Cmcm TiSi2 (001) deposited on I-42d CdGeAs2 (110) / r2SCAN+rVV10 (remark: this method failed a lab check: work of separation) / work of separation 1.42 J/m²
R-3m Pt3Te4 (0001) deposited on Pnma BaCu2S2 (101) / r2SCAN+rVV10 (remark: this method failed a lab check: work of separation) / work of separation 0.666 J/m²
I-42m Cu2CdSiTe4 (001) deposited on R-3m NaRhO2 (10-14) / r2SCAN+rVV10 / work of separation 0.827 J/m² / shortest distance across 1.95 Å / interface dipole 0.675 eV
I-4 Ni3P(101) on P-1 Ca2V2O7(001) / r2SCAN+rVV10 (remark: this method failed a lab check: work of separation) / work of separation 1.24 J/m²
I4/m Nb21S8 (100) deposited on Fm-3m PaN (100) / r2SCAN+rVV10 / work of separation 3.34 J/m² / shortest distance across 2.17 Å / contact potential 1.10 eV
P63/mmc Co (0001) deposited on F-43m InSb (111)A / r2SCAN+rVV10 (remark: this method failed a lab check: work of separation) / work of separation 2.00 J/m²
Fm-3m Pt (110) deposited on Pnma LaAsTe (101), lattice match 2 / r2SCAN+rVV10 (remark: this method failed a lab check: work of separation) / work of separation 2.25 J/m²
Im-3m Mo (110) deposited on Pbam Bi2Al4O9 (010), lattice match 2 / r2SCAN+rVV10 (remark: this method failed a lab check: work of separation) / work of separation 2.11 J/m²
P63/mmc Zr2InN (0001) deposited on I4/mmm Ba4Sb2O (001) / r2SCAN+rVV10 (remark: this method failed a lab check: work of separation) / work of separation 1.22 J/m²
Fm-3m ZrN (100) deposited on I4/mmm VNi3 (001) / r2SCAN+rVV10 / work of separation 3.23 J/m² / shortest distance across 2.12 Å / contact potential -2.48 eV
Pm-3m TaIr3 (111) deposited on Pnma GdScO3 (110), lattice match 2 / r2SCAN+rVV10 (remark: this method failed a lab check: work of separation) / work of separation 2.28 J/m²
I4/mmm In (110) deposited on I4/m Hf5Te4 (110) / r2SCAN+rVV10 / work of separation 0.976 J/m² / shortest distance across 3.01 Å / contact potential 0.637 eV